DFT results

Within r2SCAN on HSE06 geometries, a F–Ge defect pair (F_{O}–Ge_{Si}) in alpha-quartz silicon dioxide (P3221, trigonal) (charge 0, spin 1/2, about C1 symmetry, nucleus: O with 1 Si at 1.62 Å and 1 Ge at 1.76 Å, 1.76 Å from the atom with the most spin, mean of 2 alike) (remark: in a test radical the isotropic part was over 25% off the all-electron value) is found to have an isotropic part of the ¹⁷O hyperfine tensor of -55.6 MHz and an anisotropic ¹⁷O hyperfine coupling constant b (A∥ = a + 2b) of -19.7 MHz.